First-principles data

With r2SCAN, we obtain for SrZr3N4 [#194] (remark: metallic, and in good metals electrons carry most of the heat) a Pugh's ratio B/G of 1.49, a longitudinal wave speed cL of 7.67 km s⁻¹, a transverse elastic wave velocity vt of 4.57 km s⁻¹, an average sound velocity of 5.06 km s⁻¹, a θ_Debye of 638 K and a minimum lattice thermal conductivity κ_min of 1.7 W/mK.
Calculations on Ti2Rh3Pd3 [#47] with r2SCAN yield a zz component of the Ti electric-field-gradient tensor in its principal axis system of 0.46 ×10²¹ V/m², a η of the EFG at Ti of 0.77, a Ti quadrupolar coupling magnitude of 2.76 MHz and a highest NQR transition frequency for Ti of 0.554 MHz.
With r2SCAN, we obtain for La2Cu4Ga3Al [#115] a reflectivity at 450 nm of 47 %, a reflectivity at 550 nm of 52 %, a reflectivity at 633 nm of 51 % and a reflectivity at 650 nm of 53 %.
With r2SCAN, we obtain for BaSr6Mg2 [#12] a Bader partial charge averaged over Ba sites of 0.82 e, a Bader partial charge averaged over Sr sites of 0.53 e and a Bader partial charge averaged over Mg sites of -2.00 e.